First-principles data

Q: What does PBEsol+U give for AmOCl (100) (P4/nmm) (thickness t = 5.9 Å)?
A: The EA is 3.53 eV.

Q: What does MS-B86bl give for the (100) surface of In2AlAsSb2 (I-4m2) (4.4 Å film)?
A: The EA is 3.71 eV.

Q: What does r2SCAN give for Ba3In2O4S2 (101) (I4/mmm) (thickness t = 8.4 Å)?
A: The EA is 3.79 eV.

Task: estimate the WC result for ordered Cd0.5Hg0.5S (010) (Pmc2_1) (thickness t = 7.2 Å).
Answer: EA 4.76 eV

Task: estimate the HSE06 result for LiBaGaP2 (100) (C2/m) (thickness t = 16.2 Å).
Answer: EA 2.51 eV

Task: estimate the PBEsol result for GaAl4PSb4 (100) (Imm2) (thickness t = 6.4 Å).
Answer: EA 5.01 eV

Task: estimate the PBEsol result for a neutral Se-on-Hf antisite (next to 2 S and 4 Se) in a sheet of HfSSe (36-atom cell).
Answer: EA 5.09 eV

Task: estimate the PBEsol result for RuPS (100) (P2_1/c) (thickness t = 10.7 Å).
Answer: EA 4.79 eV

Q: What does vdW-DF3-opt2 give for PbClBr (110) (Pnma) (thickness t = 7.8 Å)?
A: The EA is 3.68 eV.

Q: What does TASK give for the (010) surface of MgPb3S3Se (Cm) (10.2 Å film)?
A: The EA is 3.01 eV.

Task: estimate the r2SCAN result for ordered Rb0.5Li0.5Br (001) (P4/nmm) (thickness t = 9.6 Å).
Answer: EA 1.29 eV

Task: estimate the HSE06 result for In5NP3As (010) (Cm) (thickness t = 8.1 Å).
Answer: EA 4.00 eV

Task: estimate the HSE06 result for a sheet of GaSe.
Answer: EA 3.29 eV

Q: What does rev-vdW-DF2 give for Mg2ZnN2 (100) (C2/m) (thickness t = 13.9 Å)?
A: The EA is 3.81 eV.

Task: estimate the HSE06 result for Pb4SnSTe4 (010) (Cm) (thickness t = 6.9 Å).
Answer: EA 3.92 eV

Task: estimate the rev-vdW-DF2 result for a sheet of VTe2 (R3m) (thickness 1 layer).
Answer: EA 5.12 eV

Q: What does r2SCAN+SOC give for RbIn4I5 (110) (I4/m) (thickness t = 7.7 Å)?
A: The EA is 2.68 eV.

Q: What does HSE06 give for a sheet of SnPt3S8?
A: The EA is 4.46 eV.

Task: estimate the PBEsol result for NaAlSe2 (010) (C2/c) (thickness t = 4.4 Å).
Answer: EA 2.81 eV

Q: What does HSE06 give for Sr2CaP4 (010) (Fdd2) (thickness t = 4.3 Å)?
A: The EA is 1.43 eV.

Q: What does optB88-vdW give for a sheet of InBiS (C2/m) (5L)?
A: The EA is 4.27 eV.

Task: estimate the PBEsol+D3 result for the (100) surface of Cs2SnCl2I2 (I4/mmm) (11.1 Å film).
Answer: EA 2.89 eV

Task: estimate the HSE06 result for Cs5H4Br (010) (C2/m) (thickness t = 9.1 Å).
Answer: EA 0.71 eV

Task: estimate the HISS result for Pb3Sn3S2Se4 (10-10) (P-3m1) (thickness t = 7.3 Å).
Answer: EA 4.13 eV

Task: estimate the HSEsol result for the (010) surface of Rb2NaMnO4 (P21/m) (14.9 Å film).
Answer: EA 2.09 eV

Task: estimate the r2SCAN result for Cs2AgCl (001) (Cmcm) (thickness t = 14.6 Å).
Answer: EA 1.72 eV

Task: estimate the LDA result for a sheet of SnFBr (P2_1/m) (2L).
Answer: EA 2.54 eV

Q: What does r2SCAN give for the (110) surface of ZnSiSb2 (I-42d) (6.4 Å film)?
A: The EA is 4.93 eV.

Task: estimate the HSE06 result for a sheet of Mo2STe3 (Pmn21) (2 layers) (remark: doubtful).
Answer: EA 3.56 eV

Q: What does r2SCAN give for TeO2 (010) (Ima2) (thickness t = 13.1 Å)?
A: The EA is 4.12 eV.

Task: estimate the HSE06 result for the (111) surface of L12 TiAl3 (Pm-3m) (4.6 Å film) (remark: doubtful).
Answer: EA 4.23 eV

Task: estimate the PBEsol result for BeCd3Te4 (100) (I-42m) (thickness t = 9.4 Å).
Answer: EA 4.71 eV